{"compound": "CoAsO4", "space_group": "Imma", "system": "(110) surface, 8.0 Å film", "method": "HSE12", "electron affinity [eV]": 4.1}
{"compound": "MgCd₂ZnS₄ (magnesium cadmium zinc sulfide)", "space_group": "R3m", "system": "(112̄0) face, 8.0 Å film", "method": "WC", "electron affinity [eV]": 3.8}